With r2SCAN meta-GGA, we obtain for C bound to the N vacancy in dititanium nitride (P4_2/mnm) (C adjacent to 6 Ti) a Bader charge of C of -2.34 e and a Bader volume of C of 14.3 Å³.
Calculations on a single N2 molecule in an interstitial position in amorphous In2O3 (site next to a void, relaxing at q = 0 to an N2 molecule with no N–metal bonds, Fermi level at the CBM, referenced to gas-phase N2) with DD-PBE0 (remark: a learned potential made the glass; not checked against measurements; without dispersion; one site in one model) yield a formation energy (charge 0) of 1.10 eV.
Calculations on the gas-phase dissociation SbCl2(OMe) → SbCl2 + OCH3 with r2SCAN-D4//ωB97X-D3(BJ) (remark: not checked against measurements) yield a bond dissociation energy at 0 K of 2.93 eV.
With r2SCAN meta-GGA, we obtain for vacancy-compensated antipolar Pbca-ZrO2 (6.25 cation% Gd, 3.12 cation% Ti, 1.56% of O sites vacant) (zero pressure, one Zr29Gd2TiO63 SQS) (remark: not checked against measurements) an energy relative to the polar Pca21 phase of -8.2 meV per formula unit.